With r2SCAN+rVV10, we obtain for monoclinic (P21/c) Hf0.5Zr0.5O2 with Fe on 18.8% of the cation sites and compensating vacancies on 4.69% of the O sites (stress-free, one quasi-random Hf13Zr13Fe6O61 cell) (remark: an electronic state is unsure) a tr(ε^S)/3 (static, relative) of 18.9, a lowest principal clamped static permittivity ε^S of 16.5, a middle principal static relative permittivity at fixed strain of 20.0 and a greatest principal value of the static relative permittivity tensor at zero strain change of 20.3.
With r2SCAN, we obtain for wurtzite AlN with Gd on 25% of the cation sites (stress-free, one quasi-random Al36Gd12N48 cell) (remark: the same calculation in r2SCAN+rVV10 missed its lab check) a high-frequency dielectric constant perpendicular to the c axis of 5.13 and an εzz^∞ (z ∥ c) of 5.20.
With DD-RSH-CAM, we obtain for a zirconium dopant on a silicon site in zinc-blende Ge0.5Si0.5 (space group F-43m, No. 216) an only thermodynamically stable charge state of 0.00 e.
Calculations on the reaction O-H* + Hf(NMe2)4 → O-Hf(NMe2)3* + HNMe2 (Hf(NMe2)4 = tetrakis(dimethylamido)hafnium) at a full inhibitor layer of 2,2,6,6-tetramethyl-3,5-heptanedione (enol) (bound by Hthd + OH* → C11H19O2* + H2O; 1.4 per nm²), less one molecule per cell, on amorphous SiO2 with 4.1 OH per nm² (1.45 nm² cell) with optB88-vdW//r2SCAN+rVV10 (remark: not checked against measurements; one patch of a glass that a learned potential made; other bonds change too; the slab has a lower form) yield a reaction energy to the adsorbed products, relative to the separated reactants of -3.78 eV and a reaction energy from the separated reactants to the separated products of -1.82 eV.
Calculations on the gas-phase ligand-exchange reaction ZrCl4 + SiH2Cl2 → ZrHCl3 + SiHCl3 with CCSD(T)//ωB97X-D3(BJ) (remark: not checked against measurements) yield a reaction enthalpy ΔHr (298 K) of 109.6 kJ mol⁻¹.
With optB88-vdW//rev-vdW-DF2, we obtain for the reaction CHCHCHC* → CHCHCC* + H* on Si-terminated CoSi2(111) (remark: the same calculation in rev-vdW-DF2 missed its lab check) an ETS − EIS, with the adsorbed reactant as initial state of 1.54 eV.
Calculations on the aqueous cleavage of the Si-Si bond of Si(SiH3)2(OH)-SiH3 (a cluster model of silicon) by water (1 further explicit water, in pure water, direct path with no adduct) with PBE0-D3(BJ)/SMD//B3LYP-D4 (remark: this method missed its lab check) yield a largest free energy barrier at 25 °C measured from the reactants or any preceding minimum of 129.6 kJ mol⁻¹ and a log10 of the Eyring rate constant per bond (s⁻¹) in pure water at 25 °C of -9.9.
With r2SCAN+rVV10, we obtain for the band of the scissor of NH2 bonded to Si (5 modes per cell) at the reacting site before the step N-H* + Hf(NEtMe)4 → N-Hf(NEtMe)3* + HNEtMe on β-Si3N4(0001) covered with NH2 (6.0 nm⁻²) and NH (6.0 nm⁻²) (1.5 nm² cell) (remark: such values missed their lab check in r2SCAN+rVV10) an intensity-weighted mean harmonic frequency of 1532 1/cm and a harmonic frequency ω of the deuterated analog (D for H) of 1147 1/cm.
Calculations on a surface Ti atom (bonded to 8 Si, and to O of the adsorbate; level with the adsorbate-free surface's top heavy atom; one of 2 alike) beside intact adsorbed CF3COOH on clean C54-TiSi2(001) (coverage 0.64 per nm²) with r2SCAN+rVV10 (remark: the thin slab distorts; the surface is metastable, as it has a lower form) yield a shortest Ti–Si bond length of 2.56 Å, a maximum Ti–Si bond length of 2.91 Å and a Ti–O bond length to the adsorbate of 2.32 Å.
Calculations on the F + Hf system (two neutral atoms in free space) (lowest electronic state found, spin-unrestricted) with scalar-relativistic Hartree-Fock (remark: unlike r2SCAN's) yield an excess of α over β electrons at an interatomic distance of 0.7 Å of 3 and an excess of α over β electrons at an interatomic distance of 0.8 Å of 3.
Calculations on a Zn atom (bonded to 5 O; 3.28 Å from the defect) at interstitial H (charge -1; as H on metal; nearest metals Zn at 1.7 Å, Zn at 1.8 Å, Zn at 2.2 Å, Zn at 2.7 Å and Zn at 2.9 Å) in amorphous In-Ga-Zn oxide (In:Ga:Zn = 1:1:4) with HSE06 on r2SCAN geometries (remark: such values missed their lab check; a learned potential made the glass; usually not the lowest form at this charge) yield a ⁶⁷Zn quadrupole coupling C_Q (eQV_zz/h) of -19.2 MHz.
Calculations on a phosphorus dopant on an oxygen site in ZnInGaO4 (space group R3m, No. 160) (ordered model, (3 Ga + 1 Zn)-coordinated O site, charge -1) with r2SCAN yield a P displacement from the ideal lattice site of 0.45 Å.
With ωB97X-D3(BJ), we obtain for gaseous MoF4(OH)⁻ (triplet, anion of: tetrafluoro(hydroxo)molybdenum) a maximum Hirshfeld spin population on a single F atom of 0.11 and a Hirshfeld spin density on the hydroxide ligand of 0.04.
Calculations on LuNi4B (space group P6/mmm, No. 191) (r2SCAN structure) with PBEsol yield a Fermi velocity averaged over the Fermi surface of 4.19 ×10⁵ m/s.
With r2SCAN, we obtain for wurtzite AlN with Mg on 25% of the cation sites and Ta on 12.5% of the cation sites ((0001) film at -1% biaxial strain, one quasi-random Al30Mg12Ta6N48 cell) (remark: the same calculation in r2SCAN+rVV10 missed its lab check) a k_t² of 10.0 %.
Calculations on Si_Mo at the (114)[1-10] symmetric tilt grain boundary in C11b MoSi2 (one antisite atom per 0.81 nm²) with RPBE (remark: not checked against measurements; the fracture surfaces are metastable) yield a segregation energy at the free surface minus that at the interface per antisite atom (both negative if bound), for the most stable site on either fracture surface of -3.30 eV.
With r2SCAN ΔSCF, we obtain for an In atom (neighbours O at 2.00, 2.04, 2.23 and 2.39 Å; H at 1.81 Å; nearest metal Ga at 3.26 Å; 1.63 Å from the defect) at an O vacancy holding one H (charge -1; as H on metal; the missing O was bonded to 3 In; nearest metals In at 1.6 Å, In at 2.1 Å, Ga at 3.1 Å, In at 3.5 Å and In at 3.6 Å) in amorphous In-Ga oxide (In:Ga = 1:1) (remark: not checked against measurements; a learned potential made the glass; it may ionize in a larger cell; metals trap two of the electrons, and in HSE06 such forms are almost never as stable as charge +1; without the cell's charged background, about 0.2 eV higher per unit of positive charge) a ΔBE(In 3d) relative to the In mean in the defect-free film of 0.02 eV.
Calculations on the reaction O-H* + Mo(NMe2)4 → O-Mo(NMe2)3* + HNMe2 (Mo(NMe2)4 = tetrakis(dimethylamido)molybdenum) on a-Al2O3 with an OH site density of 7.2 sites/nm² (1.11 nm² cell) with rev-vdW-DF2//r2SCAN+rVV10 (remark: not checked against measurements; a structure isn't fully relaxed; one patch of a glass that a learned potential made; the slab has a lower form) yield a reaction energy to the adsorbed products, relative to the separated reactants of -1.18 eV and a product desorption energy of 0.57 eV.
With optB88-vdW//rev-vdW-DF2, we obtain for the reaction Mo(PhMe)2(g) + 22 (CH3)2NNH2(g) → Mo(s) + 22 HN(CH3)2(g) + 14 HCN(g) + 8 NH3(g) (remark: this method missed its lab check, putting depositions too far uphill) an electronic energy of reaction of -4.65 eV, a ΔrG at 200 °C, pi = 1 bar for every gas of -23.22 eV, a ΔrG at 300 °C, pi = 1 bar for every gas of -26.74 eV and a ΔrG at 400 °C, pi = 1 bar for every gas of -30.26 eV.
With r2SCAN+rVV10, we obtain for W-site Fe in free-standing 2H-WS2 single layer (remark: such values missed their lab check) a (1−/2−) double acceptor level above the valence band of 2.35 eV, a (1−/2−) double acceptor level below the conduction band of -0.38 eV and a charge-state transition energy E(-1/-2) on the absolute vacuum scale of -3.60 eV.
With PBE0-D3(BJ), we obtain for gaseous CH3NNH an electric dipole moment of 0.59 D, a HOMO energy (E_HOMO) of -6.80 eV, a theoretical ΔE_HOMO-LUMO of 5.62 eV, a zero-point energy of 149.8 kJ mol⁻¹ and a standard molar entropy at 298 K of 258 J/(mol K).
With r2SCAN, we obtain for the 12 non-hydroxyl O atoms (those within 4 Å of the defect) at interstitial H (charge -1; as a hydroxyl; nearest metals Ga at 2.4 Å, In at 2.5 Å, Ga at 3.0 Å, In at 3.3 Å and Ga at 3.3 Å) in amorphous indium gallium zinc oxide with an atomic ratio of In:Ga:Zn = 1:2:1 (remark: not checked against measurements; a learned potential made the glass; metals trap two of the electrons, and in HSE06 such forms are almost never as stable as charge +1; includes a lasting rearrangement of the glass; without the cell's charged background, about 0.2 eV higher per unit of positive charge) a mean O 1s binding energy shift in the initial-state approximation, relative to the same atoms without the defect of -0.09 eV.
Calculations on the gas-phase ligand exchange HfCl4 + SiH(CH3)3 → HfHCl3 + SiCl(CH3)3 with ωB97M-V//ωB97X-D3(BJ) (remark: not checked against measurements) yield a singlet TS enthalpy relative to isolated reactants (T = 298 K) of 91.2 kJ mol⁻¹.
Calculations on a freestanding (210)-oriented antipolar Pbca Hf0.5Zr0.5O2 thin film with a thickness of 3 cation layers (indexed on a 10.0 × 5.2 × 5.1 Å cell, Hf and Zr in alternate planes, bare) with one-shot HSE06 on r2SCAN+rVV10 orbitals and geometries (remark: not checked against measurements) yield a parent-crystal ΔE vs. bulk monoclinic (P21/c) of 55.1 meV per cation.